First-principles data

[B2GP-PLYP-D3(BJ)//ωB97X-D3(BJ)] gaseous Mo(CO)3(NH3), name: amminetricarbonylmolybdenum (remark: not checked against measurements): vertical ionization energy = 7.67 eV, adiabatic ionization energy = 7.43 eV, vertical electron affinity = 0.69 eV, adiabatic electron affinity = 0.84 eV, anion vertical detachment energy = 0.87 eV
[transition-state theory on RPBE with r²SCAN+rVV10's prefactor] single Ru adatom on Cu(111) with Pb in a quarter of its top layer (remark: not checked against measurements; the adatom is metastable, as it's lower once it enters or rearranges the surface; functionals disagree on its spin; the added element's arrangement is assumed): rate per path of hopping in the easiest direction (25 °C) = 0.17 s⁻¹, rate per path of hopping in the easiest direction (100 °C) = 77 s⁻¹, rate per path of hopping in the easiest direction (250 °C) = 81000 s⁻¹, rate per path of hopping in the easiest direction (400 °C) = 3.9e+06 s⁻¹
[HSE06 on r²SCAN geometries] amorphous mixed oxide of indium, gallium and zinc in the atomic proportions 1:2:1, O atom (bonded to 2 Ga and 1 Zn; 2.77 Å from the defect) (the lower in coupling of 2 such) at an O vacancy holding one H (charge -1; as H on metal; the missing O was bonded to 1 In, 1 Ga and 1 Zn; nearest metals Ga at 1.7 Å, In at 2.1 Å, Zn at 2.5 Å, Ga at 2.9 Å and Ga at 3.1 Å) (remark: such values missed their lab check; a learned potential made the glass; it may ionize in a larger cell; metals trap two of the electrons, and in HSE06 such forms are almost never as stable as charge +1): quadrupole coupling C_Q of ¹⁷O = -3.32 MHz
[scalar-relativistic LDA] an isolated pair of neutral Sn and Xe atoms, lowest electronic state found, relative to the separate atoms (remark: not checked against measurements): interaction energy (0.35 Å apart) = 9720.5 eV, interaction energy (0.4 Å apart) = 6809.7 eV, interaction energy (0.45 Å apart) = 4916.7 eV, interaction energy (0.5 Å apart) = 3633.3 eV, interaction energy (0.6 Å apart) = 2041.6 eV, interaction energy (0.7 Å apart) = 1206.0 eV